Simulation summary

LAK ΔSCF on r2SCAN geometries run on amorphous Ga-Zn oxide (Ga:Zn = 1:1), Ga atom (with a share of the trapped electrons; neighbours O at 1.87, 1.90 and 1.99 Å; nearest metal Ga at 2.46 Å; 4.18 Å from the defect) at interstitial H (charge -1; as a hydroxyl; nearest metals Zn at 2.4 Å, Zn at 2.5 Å, Ga at 2.6 Å, Ga at 2.8 Å and Zn at 3.0 Å) (remark: not checked against measurements; a learned potential made the glass; metals trap two of the electrons; includes a lasting rearrangement of the glass; without the cell's charged background, about 0.2 eV higher per unit of positive charge) finished: XPS chemical shift ΔEb of the Ga 2p level relative to its mean in the defect-free film = -0.59 eV
r2SCAN ΔSCF run on zinc blende gallium phosphide (space group F-43m), Cd_Ga–V_P pair, charge -2, atom: Ga with 3 P at 2.41 to 2.51 Å and 1 Cd at 2.74 Å, 2.1 Å from the defect (remark: such values missed their lab check, which had only other elements; one k-point can split like atoms by about 0.3 eV) finished: Ga 2p XPS chemical shift relative to the defect-free host = -1.29 eV, Ga 2p initial-state CLS vs. defect-free bulk = -1.15 eV, final-state relaxation contribution to the Ga 2p BE shift from the perfect-lattice value = -0.14 eV
r2SCAN ΔSCF run on amorphous Ga-Zn oxide (Ga:Zn = 2:1), Ga atom (neighbours O at 1.84, 1.90, 2.04 and 2.18 Å; H at 1.55 Å; nearest metal Ga at 2.85 Å; 1.55 Å from the defect) at an O vacancy holding one H (charge -1; as H on metal; the missing O was bonded to 3 Ga; nearest metals Ga at 1.7 Å, Ga at 1.8 Å, Ga at 2.2 Å, Zn at 2.9 Å and Ga at 3.1 Å) (remark: not checked against measurements; a learned potential made the glass; metals trap two of the electrons; without the cell's charged background, about 0.2 eV higher per unit of positive charge) finished: XPS chemical shift ΔEb of the Ga 2p level relative to its mean in the defect-free film = -0.43 eV
HSE06 ΔSCF run on epitaxial Al0.25Ga0.75N constrained to the in-plane lattice of its GaN(0001) substrate, Ga atom (bonded to 3 N at 1.86 to 1.87 Å; 2.4 Å from the defect's centre; 0.8 Å into the GaN from the interface at the Ga face (0001) of GaN) at an N vacancy (charge +3; 1.6 Å into the GaN from the interface at the Ga face (0001) of GaN) in a stack (remark: atoms' shifts narrowly missed their lab check; one small model of the interface; the alloy is an ordered stand-in) finished: Ga 2p BE shift (reference: mean line position inside defect-free GaN) = 2.03 eV
r2SCAN ΔSCF on HSE06 geometries run on Al2SiO5 on GaN(0001), Ga atom (bonded to 3 N at 1.87 to 1.89 Å and 1 H at 1.95 Å; bonded to the added H; 3.4 Å into the GaN from the interface at the N face (000-1) of GaN) at interstitial H (charge +1; 5.4 Å into the GaN from the interface at the N face (000-1) of GaN) in a stack (remark: atoms' shifts narrowly missed their lab check; one small model of the interface) finished: Ga 2p BE shift (reference: mean line position inside defect-free GaN) = 1.27 eV
HSE06 ΔSCF on r2SCAN geometries run on amorphous In-Ga-O with In:Ga = 2:1, Ga atom (with a share of the trapped electrons; neighbours O at 1.90, 1.91 and 1.92 Å; nearest metal Ga at 2.55 Å; 1.57 Å from the defect) at an O vacancy (charge 0; the missing O was bonded to 2 In and 2 Ga; nearest metals Ga at 1.6 Å, Ga at 1.7 Å, In at 2.6 Å, In at 2.8 Å and Ga at 3.4 Å) (remark: not checked against measurements; a learned potential made the glass; includes a lasting rearrangement of the glass) finished: XPS chemical shift ΔEb of the Ga 2p level relative to its mean in the defect-free film = 0.08 eV
r2SCAN ΔSCF run on amorphous InGaZnO4 of low density (5.24 g/cm³), Ga atom (with a share of the trapped electrons; neighbours O at 1.85, 1.93 and 1.98 Å; nearest metal Ga at 2.55 Å; 1.46 Å from the defect) at an O vacancy (charge 0; the missing O was bonded to 2 Ga and 1 Zn; nearest metals Ga at 1.3 Å, Ga at 1.5 Å, Zn at 3.1 Å, Ga at 3.9 Å and In at 3.9 Å) (remark: not checked against measurements; a learned potential made the glass) finished: XPS chemical shift ΔEb of the Ga 2p level relative to its mean in the defect-free film = -0.52 eV
r2SCAN ΔSCF run on amorphous In-Ga oxide (In:Ga = 1:1), Ga atom (neighbours O at 1.84, 2.00, 2.00 and 2.05 Å; H at 1.64 Å; nearest metal In at 3.29 Å; 1.64 Å from the defect) at an O vacancy with one H 3.3 Å away (charge -1; as H on metal; the missing O was bonded to 1 In and 2 Ga; the metals nearest to the vacant site are In at 1.5 Å, Ga at 1.7 Å, Ga at 2.7 Å, Ga at 3.5 Å and In at 3.7 Å) (remark: not checked against measurements; a learned potential made the glass; metals trap two of the electrons, and in HSE06 such forms are almost never as stable as charge +1; without the cell's charged background, about 0.2 eV higher per unit of positive charge) finished: XPS chemical shift ΔEb of the Ga 2p level relative to its mean in the defect-free film = 0.10 eV
LAK ΔSCF on r2SCAN geometries run on amorphous multicomponent oxide with In, Ga and Zn cations in a mole ratio of 3:1:1, Ga atom (with a share of the trapped electrons; neighbours O at 1.89, 1.91 and 1.95 Å; nearest metal In at 2.66 Å; 1.62 Å from the defect) at an O vacancy holding one H (charge -1; as H on metal; the missing O was bonded to 3 In and 1 Ga; nearest metals Ga at 1.6 Å, In at 1.8 Å, In at 2.3 Å, In at 2.7 Å and In at 3.4 Å) (remark: not checked against measurements; a learned potential made the glass; metals trap two of the electrons, and in HSE06 such forms are almost never as stable as charge +1; without the cell's charged background, about 0.2 eV higher per unit of positive charge) finished: XPS chemical shift ΔEb of the Ga 2p level relative to its mean in the defect-free film = -0.28 eV
r2SCAN ΔSCF run on amorphous-phase Ga2O3, Ga atom (with a share of the trapped electrons; neighbours O at 1.85, 1.88 and 1.92 Å; nearest metal Ga at 2.42 Å; 2.95 Å from the defect) at interstitial H (charge -1; as a hydroxyl; nearest metals Ga at 2.4 Å, Ga at 2.5 Å, Ga at 2.8 Å, Ga at 3.0 Å and Ga at 3.0 Å) (remark: not checked against measurements; a learned potential made the glass; metals trap two of the electrons; includes a lasting rearrangement of the glass; without the cell's charged background, about 0.2 eV higher per unit of positive charge) finished: XPS chemical shift ΔEb of the Ga 2p level relative to its mean in the defect-free film = -0.01 eV
r2SCAN ΔSCF on HSE06 geometries run on SiO2/GaN system (polar GaN orientations), Ga atom (bonded to 3 O at 1.77 to 1.95 Å and 1 N at 1.95 Å; 2.4 Å from the defect's centre; 1.2 Å into the amorphous SiO2 from the interface at the N face (000-1) of GaN) at interstitial H (charge +1; 3.4 Å into the amorphous SiO2 from the interface at the N face (000-1) of GaN) in a stack (remark: atoms' shifts narrowly missed their lab check; one small model of the interface) finished: change in the same atom's Ga 2p binding energy on introducing the defect = 1.37 eV
r2SCAN ΔSCF run on amorphous In-Ga-Zn oxide (In:Ga:Zn = 1:4:1), Ga atom (with a share of the trapped electrons; neighbours O at 1.87, 1.89 and 1.90 Å; nearest metal Ga at 2.59 Å; 1.54 Å from the defect) at an O vacancy (charge 0; the missing O was bonded to 2 Ga and 1 Zn; nearest metals Ga at 1.5 Å, Ga at 1.6 Å, Zn at 2.2 Å, Zn at 3.6 Å and Zn at 3.6 Å) (remark: not checked against measurements; a learned potential made the glass) finished: XPS chemical shift ΔEb of the Ga 2p level relative to its mean in the defect-free film = -0.31 eV
LAK ΔSCF on r2SCAN geometries run on amorphous multicomponent oxide with In, Ga and Zn cations in a mole ratio of 2:1:1, Ga atom (neighbours O at 1.91, 1.93, 1.95 and 2.05 Å; H at 1.59 Å; nearest metal Ga at 3.00 Å; 1.59 Å from the defect) at an O vacancy holding one H (charge -1; as H on metal; the missing O was bonded to 1 In, 1 Ga and 1 Zn; nearest metals Zn at 1.5 Å, Ga at 1.8 Å, In at 2.0 Å, Ga at 2.7 Å and Zn at 3.5 Å) (remark: not checked against measurements; a learned potential made the glass; the structure isn't a minimum in HSE06; it may ionize in a larger cell; metals trap two of the electrons, and in HSE06 such forms are almost never as stable as charge +1; without the cell's charged background, about 0.2 eV higher per unit of positive charge) finished: XPS chemical shift ΔEb of the Ga 2p level relative to its mean in the defect-free film = -0.66 eV
PBEsol ΔSCF on r2SCAN geometries run on wurtzite gallium nitride, Li_Ga–O_N pair, charge -1, atom: Ga with 3 N at 1.92 to 1.93 Å and 1 O at 1.95 Å, 2.0 Å from the defect (remark: such values missed their lab check, which had only other elements) finished: Ga 2p XPS chemical shift relative to the defect-free host = 0.05 eV
LAK ΔSCF on r2SCAN geometries run on amorphous multicomponent oxide with In, Ga and Zn cations in a mole ratio of 2:3:1, Ga atom (neighbours O at 1.87, 1.88, 1.94 and 2.08 Å; H at 1.71 Å; nearest metal Zn at 2.90 Å; 1.71 Å from the defect) at an O vacancy holding one H (charge -1; as H on metal; the missing O was bonded to 1 In and 2 Ga; nearest metals In at 1.8 Å, Ga at 1.8 Å, Ga at 2.4 Å, Zn at 2.8 Å and In at 2.9 Å) (remark: not checked against measurements; a learned potential made the glass; metals trap two of the electrons, and in HSE06 such forms are almost never as stable as charge +1; without the cell's charged background, about 0.2 eV higher per unit of positive charge) finished: XPS chemical shift ΔEb of the Ga 2p level relative to its mean in the defect-free film = -0.34 eV
r2SCAN ΔSCF run on amorphous In-Ga oxide (In:Ga = 1:5), Ga atom (neighbours O at 1.83, 1.90, 2.12 and 2.24 Å; H at 1.58 Å; nearest metal Ga at 2.88 Å; 1.58 Å from the defect) at an O vacancy holding two H (charge +2; as one H on metal and a hydroxyl; the missing O was bonded to 3 Ga; nearest metals Ga at 1.9 Å, Ga at 2.2 Å, Ga at 2.3 Å, In at 3.5 Å and Ga at 3.7 Å) (remark: not checked against measurements; a learned potential made the glass; without the cell's charged background, about 0.2 eV higher per unit of positive charge) finished: XPS chemical shift ΔEb of the Ga 2p level relative to its mean in the defect-free film = 0.19 eV
r2SCAN ΔSCF run on amorphous In-Ga-O with In:Ga = 1:2, Ga atom (neighbours O at 1.89, 1.96, 2.00 and 2.01 Å; H at 1.63 Å; nearest metal Ga at 2.96 Å; 1.63 Å from the defect) at interstitial H (charge -1; as H on metal; nearest metals Ga at 1.6 Å, Ga at 1.8 Å, Ga at 2.9 Å, Ga at 3.1 Å and In at 3.2 Å) (remark: not checked against measurements; a learned potential made the glass; usually not the lowest form at this charge; includes a lasting rearrangement of the glass; without the cell's charged background, about 0.2 eV higher per unit of positive charge) finished: XPS chemical shift ΔEb of the Ga 2p level relative to its mean in the defect-free film = -0.20 eV
HSE06 ΔSCF on r2SCAN geometries run on amorphous Ga-Zn oxide (Ga:Zn = 5:1), Ga atom (neighbours O at 1.80, 1.81 and 1.82 Å; H at 1.66 Å; nearest metal Ga at 3.06 Å; 1.66 Å from the defect) at an O vacancy holding one H (charge +1; as H on metal; the missing O was bonded to 3 Ga and 1 Zn; nearest metals Ga at 1.7 Å, Ga at 2.1 Å, Ga at 2.3 Å, Zn at 2.8 Å and Ga at 3.5 Å) (remark: not checked against measurements; a learned potential made the glass; without the cell's charged background, about 0.2 eV higher per unit of positive charge) finished: XPS chemical shift ΔEb of the Ga 2p level relative to its mean in the defect-free film = 0.30 eV
HSE06 ΔSCF on r2SCAN geometries run on amorphous multicomponent oxide with In, Ga and Zn cations in a mole ratio of 3:2:1, Ga atom (neighbours O at 1.82, 1.82 and 1.86 Å; H at 1.58 Å; nearest metal In at 2.90 Å; 1.58 Å from the defect) at an O vacancy holding two H (charge 0; as two H on metals; the missing O was bonded to 2 In and 1 Ga; nearest metals Ga at 2.0 Å, In at 2.0 Å, In at 2.2 Å, Ga at 3.2 Å and Ga at 3.4 Å) (remark: not checked against measurements; a learned potential made the glass) finished: XPS chemical shift ΔEb of the Ga 2p level relative to its mean in the defect-free film = -0.06 eV
r2SCAN ΔSCF on HSE06 geometries run on Al2O3 on (0001)-oriented Al0.25Ga0.75N, Ga atom (bonded to 3 N at 1.90 to 1.92 Å and 1 F at 1.98 Å; bonded to the added F; 1.2 Å into the Al0.25Ga0.75N from the interface at the Ga face (0001) of Al0.25Ga0.75N) at an O vacancy with added F (charge +1; 0.8 Å into the amorphous Al2O3 from the interface at the Ga face (0001) of Al0.25Ga0.75N) in a stack (remark: atoms' shifts narrowly missed their lab check; one small model of the interface; the glass has partly ordered) finished: change in the same atom's Ga 2p binding energy on introducing the defect = 1.07 eV
PBEsol ΔSCF on r2SCAN geometries run on HfZrO4 (HZO) (space group Pc), C_O–Ga_Hf pair, polar orthorhombic phase, Hf and Zr in alternate (001) planes, charge +3, on the O site with 2 Zr at 2.04 to 2.16 Å and 1 Hf at 2.13 Å, atom: Ga with 4 O at 1.83 to 2.16 Å and 1 C at 1.94 Å, part of the defect (remark: such values missed their lab check, which had only other elements) finished: Ga 2p core-level shift with respect to Ga_Hf in the -1 charge state = 0.08 eV
HSE06 ΔSCF on r2SCAN geometries run on amorphous Ga-Zn-O with Ga:Zn = 1:2, Ga atom (neighbours O at 1.86, 1.89, 2.07 and 2.10 Å; H at 1.67 Å; nearest metal Zn at 2.83 Å; 1.67 Å from the defect) at an O vacancy holding one H (charge +1; as H on metal; the missing O was bonded to 1 Ga and 3 Zn; nearest metals Ga at 1.9 Å, Zn at 2.0 Å, Zn at 2.5 Å, Zn at 2.6 Å and Zn at 3.5 Å) (remark: not checked against measurements; a learned potential made the glass; without the cell's charged background, about 0.2 eV higher per unit of positive charge) finished: XPS chemical shift ΔEb of the Ga 2p level relative to its mean in the defect-free film = 0.28 eV
r2SCAN ΔSCF on HSE06 geometries run on Si3N4/GaN system (polar GaN orientations), Ga atom (bonded to 3 N at 1.92 to 1.93 Å; 2.0 Å from the defect's centre; 5.9 Å into the GaN from the interface at the Ga face (0001) of GaN) at an N vacancy (charge +1; 6.0 Å into the GaN from the interface at the N face (000-1) of GaN) in a stack (remark: atoms' shifts narrowly missed their lab check; one small model of the interface) finished: Ga 2p BE shift (reference: mean line position inside defect-free GaN) = 0.57 eV
r2SCAN ΔSCF on HSE06 geometries run on amorphous SiO2 film on amorphous InGaZnO4, Ga atom (bonded to 3 O at 1.85 to 1.94 Å and 2 Zn at 2.74 to 2.79 Å; 1.6 Å from the defect's centre; 2.8 Å into the amorphous InGaZnO4 from the interface) at an O vacancy (charge 0; 2.2 Å into the amorphous InGaZnO4 from the interface) in a stack (remark: atoms' shifts narrowly missed their lab check; one small model of the interface) finished: Ga 2p BE shift (reference: mean peak position inside the amorphous InGaZnO4, defect absent) = -0.04 eV
r2SCAN ΔSCF run on corundum (aluminum oxide), Ca_Al–Ga_Al pair, charge -1, atom: Ga with 6 O at 1.88 to 2.12 Å, part of the defect (remark: such values missed their lab check, which had only other elements) finished: Ga 2p core-level shift with respect to Ga_Al in the 0 charge state = -0.46 eV, initial-state component of the Ga 2p XPS chemical shift, referenced to gallium substituting for aluminum in the 0 charge state = -0.45 eV, final-state screening term in ΔEB(Ga 2p) relative to Ga_Al(q = 0) = -0.01 eV
HSE06 ΔSCF on r2SCAN geometries run on zinc-blende GaAs (space group F-43m), Mo on Ga's site, charge -1, atom: Ga with 4 As at 2.45 to 2.46 Å, 4.0 Å from the defect (remark: such values missed their lab check, which had only other elements; one k-point can split like atoms by about 0.3 eV) finished: Ga 2p XPS chemical shift relative to the defect-free host = -0.39 eV
HSE06 ΔSCF on r2SCAN geometries run on amorphous In-Ga-Zn oxide (In:Ga:Zn = 1:1:2), Ga atom (neighbours O at 1.82, 1.82, 1.86 and 1.88 Å; nearest metal In at 2.95 Å), defect-free, quenched sample 7 (remark: not checked against measurements; a learned potential made the glass) finished: XPS chemical shift ΔEb of the Ga 2p level relative to its mean in the defect-free film = -0.14 eV
PBEsol ΔSCF on r2SCAN geometries run on α-quartz SiO2 (space group P3221), Ga on Si's site next to interstitial Li, charge 0, atom: Ga with 4 O at 1.78 to 1.86 Å, part of the defect (remark: such values missed their lab check, which had only other elements) finished: Ga 2p core-level shift with respect to Ga_Si in the -1 charge state = 1.33 eV